Computed values

[r²SCAN+rVV10] WNbS4 (No. 187): near-Fermi-level density of states (DOS, window half-width ≈ 0.4 eV) = 0.366 states/eV per atom
[HSE12s] RuRhAlSi(110) (No. 216), slab thickness = 6.2 Å: workfunction = 4.8 eV
[HSE06] Rb2ThSnS4 (No. 10), neutral missing S atom (v_S) (next to 1 Sn and 2 Th), 32-atom simulation cell, with respect to the elemental phases: formation energy E_f = 4.3 eV
[HISS] Fr2RbSb(0001) (No. 194), slab thickness = 18.0 Å: calculated E_g^dir = 0.723 eV
[r2SCAN] Li12Cu3Se2Br13 (No. 8), distant pair: a-axis lattice constant = 6.940 Å, unit cell dimension b = 12.31 Å, c-axis length = 17.15 Å, shortest Se–Se distance = 7.177 Å
[HISS] ordered Hf0.25Zr0.5Ti0.25S2 (No. 6), two-dimensional (2D) nanosheet, layer count 2: electron affinity = 5.3 eV
[r2SCAN] Mg6Ga5Al(001) (No. 71), slab thickness = 19.2 Å (remark: doubtful): workfunction = 3.7 eV
[HSE06] CrNbCN (No. 160): total magnetic moment per atom = 0.5 μ_B/atom
[HSE06] Al2B5N7 (No. 5), P dopant on a N site (P_N) (site 1 of 4), 7.14% P-doped: calculated largest E_g near the Fermi energy = 3.986 eV, calculated ε(lowest unoccupied) − ε(highest occupied) = 3.986 eV
[HSE12s] SrPtAgGa2(100) (No. 129), slab thickness = 8.8 Å (remark: doubtful: it includes the strain energy of another functional's geometry): surface energy = 0.9 J/m^2
[rMS-RPBEl] MnNiSn(11-20) (No. 194), slab thickness = 8.6 Å: calculated band gap = 0.0 eV
[HSE06] Pt5PdZn2 (No. 55), Cd dopant on a Zn site (Cd_Zn), 1 in every 8 substituted (remark: doubtful: it includes the strain energy of another functional's geometry): substitutional energy = 0.6 eV